First-principles data

| crystal | case | theory | remark | result |
|---|---|---|---|---|
| bare, unpassivated (10-10) GaN | F atom (bonded to Ga of the surface; F-surface Ga 1.78 Å) of reacted NF3 (split into N2 (with N from the slab, on Ga) and 3 × F (on Ga)), coverage 1.01 per nm² | r2SCAN ΔSCF on r2SCAN+rVV10 geometries | not checked against measurements; other products may be lower | core-level F 1s binding-energy shift (relative to F bonded to N in gaseous NF3) -6.56 eV; initial-state part of the F 1s shift (relative to F bonded to N in gaseous NF3) -4.70 eV; final-state (screening) part of the F 1s shift (relative to F bonded to N in gaseous NF3) -1.86 eV |
| AlN(10-10) surface with one terminal Al-F bond per top-layer Al and one terminal N-H bond per top-layer N | etch step *AlF + *N + HF(g) + H2O(g) → *AlF-F + *N-H + H2O(g), where F is shared with Al (HF splitting its H-F bond over AlF and N, with H2O as the proton's relay), 0.93 nm² cell | rev-vdW-DF2//r2SCAN+rVV10 | not checked against measurements | activation barrier (from the adsorbed state) 2.30 eV; transition-state energy (relative to the separated reactants) 1.19 eV; reverse barrier (from the adsorbed products) 0.26 eV |
| Al-site-doped AlSb (F-43m) with 2.7×10²⁰ Ge atoms per cm³ (1.56% of that sublattice) | periodic array of neutral dopants, at the undoped r2SCAN+rVV10 lattice, no spin-orbit coupling | r2SCAN | not checked against measurements | energy of the conduction valley at L relative to the band edge (undoped host) 0.229 eV; change on doping in the energy of the conduction valley at L relative to the band edge 0.001 eV; energy of the conduction valley at Γ relative to the band edge (undoped host) 0.626 eV; change on doping in the energy of the conduction valley at Γ relative to the band edge -0.005 eV |
| polar o-HfO2 co-doped with cation-site Gd (12.5%) and anion-site F (6.25%) | stress-free, one quasi-random Hf28Gd4O60F4 cell | r2SCAN+rVV10 | not checked against measurements | Hill bulk modulus 218 GPa; Hill shear modulus 107 GPa |